Within SG4, the (001) surface of Ti3TaMo8 (Immm) (9.5 Å film) is found to have a work function φ of 4.08 eV.

Within HISS, a (100) slab of monoclinic Ta$_{6}$Nb$_{5}$ (C2/m, monoclinic) (17.6 Å film) is found to have a work function φ of 3.45 eV.

A (010) slab of orthorhombic TaW$_{2}$Mo (Immm, orthorhombic) (6.7 Å film) was studied in r²SCAN+SOC, where its work function φ equals 4.81 eV.

A (101) slab of tetragonal HfZr$_{2}$Ga$_{2}$ (P4/mbm, tetragonal) (11.5 Å film) was studied in optB88-vdW, where its work function φ equals 3.93 eV.

Within r2SCAN, a (100) slab of monoclinic Nb$_{2}$Al$_{3}$ (C2/m, monoclinic) (6.9 Å film) (remark: doubtful) is found to have a work function φ of 4.09 eV.

Within HSE06, a (110) film of ThSe (about 10 Å thick, with Y for the outermost Th) is found to have a work function φ of 2.13 eV.

A (010) slab of monoclinic Ta$_{2}$W$_{4}$Mo (Cm, monoclinic) (11.2 Å film) was studied in PBEsol, where its work function φ equals 4.76 eV.

Within r2SCAN, a (10$\bar{1}$0) slab of rhombohedral AuCoS$_{2}$ (R$\bar{3}$m, rhombohedral) (9.6 Å film) is found to have a work function φ of 5.38 eV.

Within r²SCAN+SOC, a (10$\bar{1}$0) slab of hexagonal AuIn (P6$_{3}$/mmc, hexagonal) (11.2 Å film) is found to have a work function φ of 4.09 eV.

Within HSE06, a (10$\bar{1}$0) slab of hexagonal Sr$_{2}$Zn$_{6}$Ga$_{3}$ (P$\bar{6}$2m, hexagonal) (6.7 Å film) is found to have a work function φ of 3.41 eV.

Within vdW-DF3-opt1, a (010) slab of orthorhombic ScNiGa$_{2}$ (Cmcm, orthorhombic) (18.9 Å film) is found to have a work function φ of 3.57 eV.

Within HSE03, an ultrathin sheet of Zr$_{2}$TiTe$_{6}$ is found to have a work function φ of 4.95 eV.

Within PBEsol, a (10$\bar{1}$1) slab of hexagonal Mg$_{2}$Pd$_{3}$Sn$_{3}$ (P6$_{3}$/mcm, hexagonal) (10.9 Å film) is found to have a work function φ of 4.26 eV.

A (100) slab of tetragonal IrPd$_{2}$Zn$_{5}$ (I4/mmm, tetragonal) (7.8 Å film) was studied in r²SCAN+D3(BJ), where its work function φ equals 4.49 eV.

A (010) slab of orthorhombic Sr$_{2}$CaGa$_{2}$Ge$_{2}$ (Immm, orthorhombic) (4.6 Å film) was studied in optB88-vdW, where its work function φ equals 2.75 eV.

Within LDA, a (001) slab of orthorhombic Zr$_{2}$Zn$_{3}$ (Cmcm, orthorhombic) (6.3 Å film) is found to have a work function φ of 3.49 eV.